Q: What does LDA give for chalcopyrite CuGaSe$_2$?
A: The calculated energy band gap is 0.15 eV.
Experiment gives it a band gap of 1.7 eV (chalcopyrite, 298 K).

Q: What does HSE06 give for CrB$_4$ (Immm) (under biaxial strain of +1.6% in the (001) plane)?
A: The calculated energy band gap is 0.00 eV.

Task: estimate the HSE06 result for CsAcSe2 (P63/mmc) (+1.6% biaxial strain in the (11-20) plane, other dimensions held).
Answer: calculated energy band gap 3.32 eV

Task: estimate the PBEsol result for SnGe$_5$C$_2$ (Cmm2) (at p = 6 GPa).
Answer: calculated energy band gap 0.00 eV

Task: estimate the HSE06 result for Ti4AgAl3 (I4/mmm) (on the lattice of Sc4AgAl3).
Answer: calculated energy band gap 0.00 eV

Q: What does revM11 give for MgInBr2Cl (P4/mmm) (+3% uniaxial strain along [110])?
A: The calculated energy band gap is 8.29 eV.

Q: What does M06-SX give for Pb$_3$O$_4$ (Pbam)?
A: The calculated energy band gap is 2.13 eV.
When Pb3O4 (red lead, P42/mbc) is measured, the band gap is 2.14 eV.

Q: What does HSE06 give for InAl$_3$P$_4$ (R3m) (keeping the InAl$_3$As$_4$ lattice)?
A: The calculated energy band gap is 2.15 eV.

Q: What does HSE06 give for SrAg2S2 (P-3m1)?
A: The calculated energy band gap is 1.83 eV.

Q: What does HSE06 give for SrZrSi$_2$O$_7$ (C2)?
A: The calculated energy band gap is 6.47 eV.

Q: What does DD-r2SCANH give for NaLiAu$_2$Pb$_2$Te$_4$ (P2) (-1% uniaxial strain parallel to [100])?
A: The calculated energy band gap is 1.54 eV.

Q: What does HISS give for Zn6HfO8 (Fm-3m)?
A: The calculated energy band gap is 4.05 eV.

Q: What does SCAN0 give for GaAlPSb (Pmm2) (+3% biaxial strain in (010), no Poisson relaxation)?
A: The calculated energy band gap is 1.33 eV.

Q: What does SCAN+rVV10 give for Rb$_2$ClBr (P4/mmm)?
A: The calculated energy band gap is 5.09 eV.

Task: estimate the r2SCAN result for Ta$_2$W$_2$Ir (I4/mmm).
Answer: calculated energy band gap 0.00 eV

Q: What does HSE06 give for RbInO2 (R-3m) (+3% uniaxial strain along [0001])?
A: The calculated energy band gap is 3.51 eV.